DFT results

otherwise unpassivated GaN(10-10) surface, reaction H2O(g) + Cl* → OH* + HCl(g) (exchange with a surface group; the molecule's H atom bonds to the surface group's Cl atom, and the rest of the molecule stays on the surface) at a surface Ga atom, neighbouring N atom carrying H, lateral cell area 1.32 nm² by rev-vdW-DF2//r2SCAN+rVV10 (remark: not checked against measurements) -> binding energy before reaction (negative if bound) -1.56 eV, energy of reaction between isolated reactants and isolated products 0.95 eV